Computed values

Calculations on triclinic Ca2Ge(PO4)2·2H2O in P-1 with r²SCAN shifted to the HSE06 gap yield a refractive index at 589 nm at 16° to the c axis of 1.75, an index of refraction at 29° to the b-axis for a wavelength of 589 nm of 1.78 and a refractive index at 589 nm in a direction 51° from the a axis of 1.79.
Calculations on O3-NaCoO2 in R-3m with r²SCAN+U shifted to the HSE06 gap yield a refractive index for 589 nm light polarised normal to the c axis of 2.29 and an index of refraction along c at a wavelength of 589 nm of 2.03.
With r²SCAN shifted to the HSE06 gap, we obtain for tetragonal F7RbTl2Zn2 in I4/mmm a refractive index for 589 nm light polarised normal to the c axis of 1.78 and an index of refraction along c at a wavelength of 589 nm of 1.77.
With r²SCAN+rVV10 shifted to the HSE06 gap, we obtain for monoclinic CaI4Pb in C2/m a refractive index at 589 nm in a direction 15° from the a axis of 2.29, a real part of the refractive index for E ∥ b at 589 nm of 2.36 and a refractive index at 589 nm at 14° to the c axis of 2.37.
With r²SCAN shifted to the HSE06 gap, we obtain for monoclinic LuO9Ru3 in P21/m a real part of the refractive index for E ∥ b at 589 nm of 4.14, a refractive index at 589 nm in a direction 37° from the a axis of 4.14 and a refractive index at 589 nm at 41° to the c axis of 4.85.
Calculations on monoclinic Er3S6Sm in P21/m with r²SCAN shifted to the HSE06 gap yield a refractive index at 589 nm in a direction 5° from the a axis of 2.64, a real part of the refractive index for E ∥ b at 589 nm of 2.67 and a 589 nm index of refraction with vibration direction nearly normal to (001) of 2.68.
With r²SCAN+U+rVV10 shifted to the HSE06 gap, we obtain for Rb3Mn2PdCl9 in P-3m1 a refractive index for 589 nm light polarised normal to the c axis of 2.16 and an index of refraction along c at a wavelength of 589 nm of 2.09.
Calculations on tetragonal Ba2O4V in I4/mmm with r²SCAN+U shifted to the HSE06 gap yield a refractive index for 589 nm light polarised normal to the c axis of 2.12 and an index of refraction along c at a wavelength of 589 nm of 2.27.
Calculations on Si in P21/m with r²SCAN shifted to the HSE06 gap yield a n(589 nm) nearly ⊥ bc of 3.75, a real part of the refractive index for E ∥ b at 589 nm of 3.76 and a refractive index at 589 nm at 5° to the c axis of 4.04. Experimentally, Si (Fd-3m) has a refractive index of 3.5 (mid-infrared).
With r²SCAN+rVV10 shifted to the HSE06 gap, we obtain for monoclinic AgNO2 in C2 a refractive index at 589 nm at 7° to the c axis of 1.81, a real part of the refractive index for E ∥ b at 589 nm of 2.01 and a n(589 nm) nearly ⊥ bc of 2.35.
Calculations on triclinic C15H19AgBrN3O in P-1 with r²SCAN+rVV10 shifted to the HSE06 gap yield a refractive index at 589 nm in a direction 44° from the a axis of 1.73, a refractive index at 589 nm at 41° to the c axis of 1.77 and an index of refraction at 46° to the b-axis for a wavelength of 589 nm of 1.82.
Calculations on CaCuScTe3 in P21/m with r²SCAN+rVV10 shifted to the HSE06 gap yield a refractive index at 589 nm in a direction 36° from the a axis of 3.39, a real part of the refractive index for E ∥ b at 589 nm of 3.78 and a refractive index at 589 nm at 49° to the c axis of 4.25.
With r²SCAN shifted to the HSE06 gap, we obtain for trigonal K3NaO6Se2 in P-3m1 a refractive index for 589 nm light polarised normal to the c axis of 1.72 and an index of refraction along c at a wavelength of 589 nm of 1.60.
With r²SCAN shifted to the HSE06 gap, we obtain for monoclinic CuO6SnTe in C2/c an index of refraction at 44° to the b-axis for a wavelength of 589 nm of 2.01, an index of refraction at 46° to the b-axis for a wavelength of 589 nm of 2.02 and a refractive index at 589 nm in a direction 23° from the a axis of 2.07.
Calculations on monoclinic AuErO3 in P21/m with r²SCAN shifted to the HSE06 gap yield a refractive index at 589 nm in a direction 16° from the a axis of 2.18, a real part of the refractive index for E ∥ b at 589 nm of 2.53 and a refractive index at 589 nm at 16° to the c axis of 2.58.
With r²SCAN+rVV10 shifted to the HSE06 gap, we obtain for orthorhombic BaMgMnTe3 in Cmcm an index of refraction for a-polarized light (589 nm) of 2.96, a real part of the refractive index for E ∥ b at 589 nm of 2.90 and an index of refraction along c at a wavelength of 589 nm of 3.04.